{"compound": "bare Ru(0001) vs. methylated a-SiO2 as a SiOCH model (2.8 nm⁻² Si-CH3, 1.4 nm⁻² OH)", "system": "initial uptake of RuO4 after the inhibitor 1,3-dimethylimidazol-2-ylidene (100 Pa; a layer with a one-molecule gap in each cell wherever it stays), precursor pressure of 10 Pa", "method": "transition-state theory on rev-vdW-DF2//r2SCAN+rVV10 (no better than guessing on published processes)", "remark": "this method missed its lab check on sticking probabilities; first steps on ideal surfaces, not a film's selectivity; one patch of a glass that a learned potential made; the slab may have a lower form; this approach missed its lab check on selectivity; uptake on Ru(0001) may be too high; uptake on SiOCH may be too low", "orders of magnitude by which uptake on Ru(0001) is faster than on SiOCH at 150 °C": 13.8, "orders of magnitude by which uptake on Ru(0001) is faster than on SiOCH at 250 °C": 11.9, "orders of magnitude by which uptake on Ru(0001) is faster than on SiOCH at 350 °C": 10.6}